{"compound": "MgCu2O4", "space_group": "I41/a", "method": "revPBE+D3(BJ)", "effective mass of electrons [m_0]": 2.43}
{"compound": "hexagonal InGaO3", "space_group": "P63/mmc", "system": "P = 6 GPa", "method": "r2SCAN", "effective mass of electrons [m_0]": 0.23}
{"compound": "ordered YSc0.5In0.5N2", "space_group": "Cm", "method": "PBE", "effective mass of electrons [m_0]": 0.38}
{"compound": "ordered PbS0.5Se0.5", "space_group": "P4/nmm", "method": "rev-vdW-DF2", "effective mass of electrons [m_0]": 0.13}
{"compound": "ordered Hf0.5Zr0.5O2", "space_group": "P-4m2", "method": "PBEsol", "effective mass of electrons [m_0]": 0.85}
{"compound": "Cd3SSe2", "space_group": "Cm", "method": "vdW-DF-C09", "effective mass of electrons [m_0]": 0.08}
{"compound": "ordered ZnSn0.5Ge0.5O3", "space_group": "R3", "method": "PBEsol", "effective mass of electrons [m_0]": 0.20}
{"compound": "PbGe2Te3", "space_group": "Immm", "method": "vdW-DF-cx", "effective mass of electrons [m_0]": 0.10}